Calculated properties

ScRuSn2 (Pnma, #62) was studied in r2SCAN, where its ρ_calc equals 7.64 g/cc, its energy relative to the most stable decomposition products equals 83 meV/atom, its E_coh equals 4.62 eV per atom and its total DOS at the Fermi energy equals 0.59 per eV per atom.
Within r2SCAN, W5Si2 (I4/mmm, #139) is found to have a ρ_calc of 15.54 g/cc, an energy relative to the most stable decomposition products of 246 meV/atom, an E_coh of 6.91 eV per atom and a total DOS at the Fermi energy of 0.59 per eV per atom.
Within r2SCAN, Sc2B3N5 (Imm2, #44) is found to have a ρ_calc of 2.65 g/cc, an energy relative to the most stable decomposition products of 288 meV/atom and an E_coh of 6.47 eV per atom.
Within r2SCAN, Ba3Sr2(BO3)3Cl (C222_1, #20) (ISPIN = 1) is found to have a ρ_calc of 4.54 g/cc and an E_coh of 6.13 eV per atom.
HfF (hafnium monofluoride) (Pm-3m, #221) was studied in r2SCAN, where its ρ_calc equals 10.49 g/cc, its E_coh equals 5.45 eV per atom and its total DOS at the Fermi energy equals 0.788 per eV per atom.
Within r2SCAN, Ca3Sb2S3 (P4/nmm, #129) is found to have a ρ_calc of 3.71 g/cc, an energy relative to the most stable decomposition products of 118 meV/atom, an E_coh of 4.25 eV per atom and a total DOS at the Fermi energy of 0.09 per eV per atom.
Within r2SCAN, FeNi2Ge3 (Pnma, #62) is found to have a ρ_calc of 8.06 g/cc, an energy relative to the most stable decomposition products of 56 meV/atom, an E_coh of 4.40 eV per atom and a total DOS at the Fermi energy of 0.28 per eV per atom.
Within r²SCAN+rVV10, TaSe3 (P21/m) (no spin) is found to have a ρ_calc of 7.94 g/cc, an E_coh of 4.87 eV per atom and a total DOS at the Fermi energy of 0.151 per eV per atom.